Computed values

| compound | symmetry | theory | volume [Å³ per atom] |
|---|---|---|---|
| HgNiF6 | R-3m | r2SCAN meta-GGA | 11.5 |